* Hf2Ti4TaNb2 intermetallic in #2: r2SCAN mean interband ε″ (800–2500 nm) 48
* BaAg3Au2 intermetallic in #191: r2SCAN minimum Ag–Au interatomic distance 2.85 angstrom, minimum Ba–Au interatomic distance 3.36 angstrom